DFT (LDA) run on V2Pt3Zn (P4/mmm) finished: near-Fermi-level density of states (DOS, window half-width ≈ 0.2 eV) = 0.588 states/eV per atom, Hill-averaged shear modulus GH = 129.7 GPa, Hill-averaged Young's modulus = 334.4 GPa, stiffness matrix element C11 = 525.2 GPa, stiffness matrix element C12 = 101.1 GPa, stiffness matrix element C13 = 187.1 GPa
DFT-HSE06 run on Ni7Co (Fm-3m) (remark: doubtful) finished: Hill-averaged shear modulus GH = 88.52 GPa, Hill-averaged Young's modulus = 215.9 GPa, stiffness matrix element C11 = 161.3 GPa, stiffness matrix element C12 = 112.0 GPa, stiffness matrix element C44 = 192.5 GPa, Poisson's ratio from the Hill-averaged bulk and shear moduli = 0.220
DFT-PBEsol run on ordered ZnSe0.2Te0.8 (I-4m2) (remark: doubtful) finished: relative permittivity εr (electronic contribution, averaged over directions) = 8.853, isotropic average of the lattice thermal conductivity tensor at 300 K = 12.03 W m-1 K-1, κph(300 K) perpendicular to the c axis = 13.25 W m-1 K-1, Tr(κL)/3 at 300 K with zero isotopic mass variance = 12.42 W m-1 K-1, directionally averaged long-wavelength refractive index = 2.975
DFT-HSE06 run on sodium diselenide (P-1), constrained to the NaS lattice finished: calculated lowest direct bandgap = 2.167 eV